## Sc5Rh6Ga (Immm)
PBEsol results
electronic density of states near the Fermi level (within about 0.4 eV): 0.336 states/eV per atom

## monoclinic ScHf$_{5}$N$_{6}$ (C2/m, monoclinic), $\mathrm{Va_{N}}^{0}$ (site 1 of 2), cell size N$_{atoms}$ = 36
PBEsol results
electronic density of states near the Fermi level (within about 0.4 eV): 0.299 states/eV per atom

## orthorhombic RuRh$_{5}$Al$_{6}$ (Immm, orthorhombic), $\mathrm{Sn_{Al}}$ (next to 6 Rh and 2 Ru), sublattice concentration 1/12
r²SCAN+SOC results
remark: doubtful
electronic density of states near the Fermi level (within about 0.4 eV): 0.258 states/eV per atom

## tetragonal Sc$_{5}$InAl$_{2}$ (I4/mcm, tetragonal)
HSE06 results
electronic density of states near the Fermi level (within about 0.4 eV): 0.636 states/eV per atom

## cubic GdPd$_{2}$In (Fm$\bar{3}$m, cubic), $\mathrm{Hf_{Gd}}$, sublattice concentration 1/8
PBEsol results
electronic density of states near the Fermi level (within about 0.4 eV): 0.592 states/eV per atom
near-E$_{F}$ spin polarization: -4.32 %
total spin magnetic moment of the cell: 50.24 Bohr magnetons
max. atomic spin moment m$_{s}$: 7.005 Bohr magnetons

## rhombohedral AgIn$_{3}$Sn$_{2}$S$_{8}$ (R3m, rhombohedral), $\mathrm{Br_{S}}$ (next to 1 Ag, 2 In and 1 Sn), sublattice concentration 1/16
r2SCAN results
remark: doubtful: the average over energy may be far from the value at the Fermi level itself, and can even change the other way
electronic density of states near the Fermi level (within about 0.4 eV): 0.066 states/eV per atom

## monoclinic YSc$_{2}$InN (P2/m, monoclinic), $\mathrm{Ti_{Sc}}$, sublattice concentration 1/12
HSE06 results
electronic density of states near the Fermi level (within about 0.4 eV): 0.430 states/eV per atom

## Br4 Cs2 F2 Ir1 (No. 12), Ir-site Bi, substitution level 1/4
PBEsol results
remark: doubtful: the moment doesn't fit the electron count, so bands are partly filled on this k-mesh
electronic density of states near the Fermi level (within about 0.4 eV): 0.456 states/eV per atom
near-E$_{F}$ spin polarization: -47.73 %
total spin magnetic moment of the cell: 3.862 Bohr magnetons
max. atomic spin moment m$_{s}$: 0.632 Bohr magnetons

## triclinic Fe$_{2}$Bi$_{5}$O$_{12}$ (P$\bar{1}$, triclinic), $\mathrm{S_{O}}$ (site 3 of 4), sublattice concentration 1/24
HSE06 results
remark: not the ground state
electronic density of states near the Fermi level (within about 0.4 eV): 0.081 states/eV per atom
near-E$_{F}$ spin polarization: 51.73 %
total spin magnetic moment of the cell: 8 Bohr magnetons
max. atomic spin moment m$_{s}$: 2.834 Bohr magnetons

## orthorhombic Pd$_{8}$Al$_{7}$Ga (Cmmm, orthorhombic), middle pair
HSEsol results
electronic density of states near the Fermi level (within about 0.4 eV): 0.283 states/eV per atom

## cubic Ta$_{2}$CrRu (Fm$\bar{3}$m, cubic), $\mathrm{Cu_{Ru}}$, sublattice concentration 1/8
r2SCAN results
electronic density of states near the Fermi level (within about 0.4 eV): 0.384 states/eV per atom

## tetragonal Co$_{2}$HfSi$_{2}$ (I4/mmm, tetragonal), $\mathrm{Ir_{Co}}$, sublattice concentration 1/10
mBEEF results
electronic density of states near the Fermi level (within about 0.4 eV): 0.431 states/eV per atom

## orthorhombic Ag$_{5}$CuSn$_{2}$ (Fmm2, orthorhombic)
HSE06 results
electronic density of states near the Fermi level (within about 0.4 eV): 0.235 states/eV per atom

## Ta8Nb5 (P-1), neutral Ta-on-Nb antisite (site 3 of 3), 26-atom cell
r2SCAN results
electronic density of states near the Fermi level (within about 0.4 eV): 1.258 states/eV per atom

## Ba2AuN2 (P-1)
AM05 results
electronic density of states near the Fermi level (within about 0.4 eV): 0.531 states/eV per atom

## D022 TaAl3 (I4/mmm), Ti substituting for Al (site 1 of 2), 3.7% Ti
r2SCAN results
electronic density of states near the Fermi level (within about 0.4 eV): 0.218 states/eV per atom

## tetragonal ZrPd$_{14}$Au (P4/mmm, tetragonal), $\mathrm{Va_{Pd}}^{0}$ (site 3 of 5), cell size N$_{atoms}$ = 32
r²SCAN+rVV10 results
electronic density of states near the Fermi level (within about 0.4 eV): 1.153 states/eV per atom

## hexagonal Hf$_{5}$GaSb$_{3}$ (P6$_{3}$/mcm, hexagonal), $\mathrm{Ge_{Ga}}$, sublattice concentration 1/4
OFR2 results
electronic density of states near the Fermi level (within about 0.4 eV): 0.415 states/eV per atom

## tetragonal Ca$_{2}$Pd$_{4}$InSb$_{3}$ (P$\bar{4}$m2, tetragonal), $\mathrm{Va_{Sb}}^{0}$ (4-fold site), cell size N$_{atoms}$ = 30
r2SCAN results
electronic density of states near the Fermi level (within about 0.4 eV): 0.492 states/eV per atom

## NbW3CN3 (Cm), Sb substituting for W (next to 1 C and 5 N), 1 in 9
r2SCAN results
electronic density of states near the Fermi level (within about 0.4 eV): 0.340 states/eV per atom

## tetragonal WMo$_{2}$Cr (P4mm, tetragonal), $\mathrm{Re_{W}}$, sublattice concentration 1/8
LDA results
electronic density of states near the Fermi level (within about 0.4 eV): 0.750 states/eV per atom

## Ni3PdPt4Sn4 (Cm)
LDA results
electronic density of states near the Fermi level (within about 0.4 eV): 0.502 states/eV per atom

## tetragonal MnCo$_{2}$Ge (P4/mmm, tetragonal), $\mathrm{Si_{Ge}}$, 12.5% Si-doped
PBEsol results
electronic density of states near the Fermi level (within about 0.4 eV): 0.461 states/eV per atom
near-E$_{F}$ spin polarization: 50.59 %
total spin magnetic moment of the cell: 40.01 Bohr magnetons
max. atomic spin moment m$_{s}$: 2.983 Bohr magnetons

## Sc2Ti2MoAl3 (F222)
PBEsol results
remark: doubtful: the average over energy may be far from the value at the Fermi level itself, and can even change the other way
electronic density of states near the Fermi level (within about 0.4 eV): 0.550 states/eV per atom

## tetragonal BaNi$_{4}$Au$_{8}$ (I4/mmm, tetragonal), $\mathrm{B_{i}}^{0}$, cell size N$_{atoms}$ = 26
r²SCAN+rVV10 results
electronic density of states near the Fermi level (within about 0.4 eV): 0.648 states/eV per atom

## orthorhombic TiWB$_{2}$ (Amm2, orthorhombic), $\mathrm{Va_{Ti}}^{0}$, cell size N$_{atoms}$ = 28
mBEEF results
electronic density of states near the Fermi level (within about 0.4 eV): 0.299 states/eV per atom

## trigonal NbSn$_{3}$S$_{8}$ (P3m1, trigonal)
HSE06+D3(BJ) results
electronic density of states near the Fermi level (within about 0.4 eV): 0.148 states/eV per atom

## MgPd4In3 (I4/mmm)
HSE06 results
electronic density of states near the Fermi level (within about 0.4 eV): 0.277 states/eV per atom

## tetragonal ytterbium rhodium silicide (YbRh$_{2}$Si$_{2}$) (I4/mmm, tetragonal), $\mathrm{Va_{Si}}^{0}$, cell size N$_{atoms}$ = 25
MS2 results
remark: doubtful
electronic density of states near the Fermi level (within about 0.4 eV): 0.415 states/eV per atom

## trigonal Zr$_{3}$TiAs$_{4}$ (P3m1, trigonal)
r²SCAN+D3(BJ) results
electronic density of states near the Fermi level (within about 0.4 eV): 0.386 states/eV per atom

## tetragonal La$_{2}$Pd$_{5}$Zn$_{2}$ (P4/mmm, tetragonal), $\mathrm{Va_{La}}^{0}$ (16-fold site), cell size N$_{atoms}$ = 36
r²SCAN+SOC results
electronic density of states near the Fermi level (within about 0.4 eV): 0.355 states/eV per atom

## Fe17NiGa6 (C2)
r2SCAN results
electronic density of states near the Fermi level (within about 0.4 eV): 0.592 states/eV per atom
near-E$_{F}$ spin polarization: -41.96 %
max. atomic spin moment m$_{s}$: 2.721 Bohr magnetons